DFT results

r2SCAN run on Ce1 H1 Ni1 Sn1 (space group Pnma) finished: interband ε_2 at 0.5 eV = 31, interband ε_2 at 0.75 eV = 24, interband ε_2 at 1 eV = 26, interband ε_2 at 1.25 eV = 27, interband ε_2 at 1.5 eV = 25, interband ε_2 at 2 eV = 16
r2SCAN run on Ag5 Zn4 (space group I4/mmm) finished: mean atomic volume = 15.8 Å³/atom